First-principles data

| Compound | Case | Functional | Remark | Result |
|---|---|---|---|---|
| amorphous In-Zn-O with In:Zn = 2:1 | Zn atom (bonded to 4 O; to 5 O without the defect; 3.62 Å from the defect) at interstitial H (charge -1; as H on metal; nearest metals Zn at 1.6 Å, In at 2.1 Å, In at 3.1 Å, In at 3.6 Å and Zn at 3.6 Å) | HSE06 on r2SCAN geometries | such values missed their lab check; a learned potential made the glass; usually not the lowest form at this charge | quadrupole coupling C_Q of ⁶⁷Zn 31.7 MHz |
| amorphous Ga-Zn-O with Ga:Zn = 1:1 | Zn atom (bonded to 5 O; 3.05 Å from the defect) at an O vacancy (charge 0; the missing O was bonded to 2 Ga and 2 Zn; nearest metals Zn at 1.7 Å, Ga at 1.8 Å, Ga at 1.8 Å, Zn at 2.6 Å and Zn at 3.1 Å) | r2SCAN meta-GGA | such values missed their lab check; a learned potential made the glass | quadrupole coupling C_Q of ⁶⁷Zn 16.0 MHz; field-gradient asymmetry η 0.59 |
| amorphous In-Zn oxide (In:Zn = 1:3) | Zn atom (bonded to 4 O; 3.45 Å from the defect) at an O vacancy (charge 0; the missing O was bonded to 1 In and 3 Zn; nearest metals Zn at 1.8 Å, Zn at 1.8 Å, Zn at 1.8 Å, In at 2.2 Å and Zn at 3.1 Å) | r2SCAN meta-GGA | such values missed their lab check; a learned potential made the glass; includes a lasting rearrangement of the glass | quadrupole coupling C_Q of ⁶⁷Zn -14.0 MHz; field-gradient asymmetry η 0.75 |
| amorphous mixed oxide of indium, gallium and zinc in the atomic proportions 2:1:2 | Zn atom (bonded to 5 O; 3.98 Å from the defect) at an O vacancy (charge 0; the missing O was bonded to 2 In, 1 Ga and 1 Zn; nearest metals Zn at 1.5 Å, In at 1.9 Å, Ga at 2.5 Å, In at 2.6 Å and Zn at 3.1 Å) | LAK on r2SCAN geometries | such values missed their lab check; a learned potential made the glass | quadrupole coupling C_Q of ⁶⁷Zn 14.8 MHz |
| low-density non-crystalline InGaZnO<sub>4</sub> (mass density 5.53 g/cm³) | Zn atom (bonded to 4 O at 1.96 to 2.09 Å), defect-free, quenched sample 7 | r2SCAN meta-GGA | such values missed their lab check; a learned potential made the glass | quadrupole coupling C_Q of ⁶⁷Zn -26.4 MHz; field-gradient asymmetry η 0.88 |
| amorphous mixed oxide of indium, gallium and zinc in the atomic proportions 1:1:2 | Zn atom (bonded to 3 O; 3.09 Å from the defect) at an O vacancy holding one H (charge -1; as H on metal; the missing O was bonded to 1 In, 1 Ga and 2 Zn; nearest metals Zn at 2.1 Å, In at 2.3 Å, Zn at 2.3 Å, Ga at 2.5 Å and Ga at 3.4 Å) | r2SCAN meta-GGA | such values missed their lab check; a learned potential made the glass; metals trap two of the electrons, and in HSE06 such forms are almost never as stable as charge +1; includes a lasting rearrangement of the glass | quadrupole coupling C_Q of ⁶⁷Zn 53.3 MHz; field-gradient asymmetry η 0.29 |
| amorphous Ga-Zn-O with Ga:Zn = 1:2 | Zn atom (bonded to 4 O and 1 H; to 4 O without the defect; 2.23 Å from the defect) at interstitial H (charge -1; as H on metal; nearest metals Ga at 1.5 Å, Zn at 2.2 Å, Zn at 2.3 Å, Zn at 2.9 Å and Zn at 3.4 Å) | LAK on r2SCAN geometries | such values missed their lab check; a learned potential made the glass; usually not the lowest form at this charge | quadrupole coupling C_Q of ⁶⁷Zn -27.5 MHz |
| amorphous mixed oxide of indium, gallium and zinc in the atomic proportions 1:3:2 | Zn atom (bonded to 4 O; 3.35 Å from the defect) at interstitial H (charge -1; as a hydroxyl; nearest metals Zn at 2.6 Å, In at 2.6 Å, In at 2.7 Å, Ga at 3.0 Å and Ga at 3.1 Å) | HSE06 on r2SCAN geometries | such values missed their lab check; a learned potential made the glass; metals trap two of the electrons, and in HSE06 such forms are almost never as stable as charge +1 | quadrupole coupling C_Q of ⁶⁷Zn 25.5 MHz |
| amorphous mixed oxide of indium, gallium and zinc in the atomic proportions 10:1:1 | Zn atom (neighbours O at 1.87, 1.91, 1.96 and 2.12 Å; nearest metal In at 3.01 Å; 2.76 Å from the defect) at interstitial H (charge +1; as a hydroxyl; nearest metals In at 2.5 Å, In at 2.6 Å, Zn at 2.8 Å, In at 3.1 Å and Ga at 3.3 Å) | r2SCAN meta-GGA | such values missed their lab check; a learned potential made the glass; the sign means little, as η is near 1 | quadrupole coupling C_Q of ⁶⁷Zn 25.2 MHz; field-gradient asymmetry η 0.93 |
| amorphous mixed oxide of indium, gallium and zinc in the atomic proportions 1:1:4 | Zn atom (with a share of the trapped electrons; neighbours O at 1.97, 2.02 and 2.14 Å; nearest metal Zn at 2.55 Å; 1.67 Å from the defect) at an O vacancy (charge 0; the missing O was bonded to 4 Zn; nearest metals Zn at 1.7 Å, Zn at 1.9 Å, Zn at 1.9 Å, Zn at 3.0 Å and In at 3.4 Å) | HSE06 on r2SCAN geometries | such values missed their lab check; a learned potential made the glass | quadrupole coupling C_Q of ⁶⁷Zn 23.5 MHz; field-gradient asymmetry η 0.50 |
| amorphous In-Zn-O with In:Zn = 1:5 | Zn atom (bonded to 4 O; 3.17 Å from the defect) at an O vacancy (charge +2; the missing O was bonded to 4 Zn; nearest metals Zn at 2.0 Å, Zn at 2.4 Å, Zn at 2.4 Å, Zn at 2.5 Å and Zn at 3.2 Å) | HSE06 on r2SCAN geometries | such values missed their lab check; a learned potential made the glass; includes a lasting rearrangement of the glass; the sign means little, as η is near 1 | quadrupole coupling C_Q of ⁶⁷Zn -17.1 MHz |
| amorphous In-Ga-Zn oxide (In:Ga:Zn = 1:3:6) | Zn atom (bonded to 4 O; 3.80 Å from the defect) at interstitial H (charge +1; as a hydroxyl; nearest metals Zn at 2.2 Å, Zn at 2.4 Å, Zn at 2.4 Å, Ga at 2.6 Å and Zn at 2.8 Å) | r2SCAN meta-GGA | such values missed their lab check; a learned potential made the glass; includes a lasting rearrangement of the glass; the sign means little, as η is near 1 | quadrupole coupling C_Q of ⁶⁷Zn 14.4 MHz; field-gradient asymmetry η 0.92 |
| amorphous mixed oxide of indium, gallium and zinc in the atomic proportions 5:1:6 | Zn atom (bonded to 4 O; 3.38 Å from the defect) at an O vacancy holding one H (charge +1; as H on metal; the missing O was bonded to 1 In and 3 Zn; nearest metals Zn at 1.8 Å, In at 2.1 Å, Zn at 2.4 Å, Zn at 2.4 Å and In at 3.6 Å) | r2SCAN meta-GGA | such values missed their lab check; a learned potential made the glass | quadrupole coupling C_Q of ⁶⁷Zn 13.1 MHz; field-gradient asymmetry η 0.64 |
| amorphous mixed oxide of indium, gallium and zinc in the atomic proportions 2:2:1 | Zn atom (neighbours O at 1.92, 1.98, 2.01 and 2.49 Å; H at 1.68 Å; nearest metal Ga at 2.87 Å; 1.68 Å from the defect) at interstitial H (charge -1; as H on metal; nearest metals Zn at 1.7 Å, Ga at 1.7 Å, Ga at 3.1 Å, Ga at 3.4 Å and Zn at 3.5 Å) | LAK on r2SCAN geometries | such values missed their lab check; a learned potential made the glass; usually not the lowest form at this charge | quadrupole coupling C_Q of ⁶⁷Zn -10.7 MHz; field-gradient asymmetry η 0.74 |
| amorphous mixed oxide of indium, gallium and zinc in the atomic proportions 1:2:1 | Zn atom (bonded to 3 O and 1 H; to 4 O without the defect; 1.92 Å from the defect) at an O vacancy holding two H (charge 0; as two H on metals; the missing O was bonded to 1 In, 2 Ga and 1 Zn; nearest metals Zn at 1.9 Å, Ga at 2.0 Å, In at 2.2 Å, Ga at 3.0 Å and Ga at 3.2 Å) | LAK on r2SCAN geometries | such values missed their lab check; a learned potential made the glass; includes a lasting rearrangement of the glass | quadrupole coupling C_Q of ⁶⁷Zn 30.2 MHz |
| amorphous mixed oxide of indium, gallium and zinc in the atomic proportions 3:1:1 | Zn atom (bonded to 4 O; 2.95 Å from the defect) at interstitial H (charge -1; as H on metal; nearest metals In at 1.9 Å, In at 1.9 Å, Ga at 2.7 Å, Zn at 3.0 Å and Zn at 3.0 Å) | r2SCAN meta-GGA | such values missed their lab check; a learned potential made the glass; usually not the lowest form at this charge; includes a lasting rearrangement of the glass | quadrupole coupling C_Q of ⁶⁷Zn 15.2 MHz; field-gradient asymmetry η 0.75 |